Within LAK, V_O in TiN(111)/a-HfO2/TiN(111) with 5.2 additional O/nm² (interface 1, a-HfO2 side, 3.6 Å from the electrode's surface plane, site bonded to 4 Hf, 8.6×10¹³ /cm²) (remark: one site in one model) is found to have a ΔN_Bader of the electrode due to the defect (positive for electrons gained) of 0.10.

interstitial B in a stack of orthorhombic Hf0.5Zr0.5O2 between TiN(111) electrodes with 5.6 more O per nm² (1.6 Å from the outermost atomic plane of the electrode at interface 1, 6.3×10¹³ cm⁻²) was studied in HSE06 (remark: one site in one model; the defect moves or rebonds away from this site; run without spin), where its ΔN_Bader of the electrode due to the defect (positive for electrons gained) equals -0.20 and its charge state of the B atom by Bader charge partitioning equals -1.00 e.

H interstitial in a TiN(001)/amorphous ZrO2/TiN(001) stack (interface 1, 8.4 Å from the electrode's outer plane, in the amorphous ZrO2 film, 8.6×10¹³ /cm²) was studied in HSE06 (remark: one site in one model), where its ΔN_Bader of the electrode due to the defect (positive for electrons gained) equals 0.01, its nearest-neighbour distance of the H atom (H–Zr) equals 1.98 Å and its charge state of the H atom by Bader charge partitioning equals -0.56 e.